First-principles data

Compound & Symmetry & Case & Method & E_vac − E_CBM [eV] \\
\hline
SnSSe & - & neutral Sn vacancy (next to 4 S and 2 Se) in a sheet, 24-atom cell & PBEsol & 5.29 \\
BaAgSeF & P4/nmm, tetragonal & (100) slab, 6.5 Å thick film & HSE06 & 2.20 \\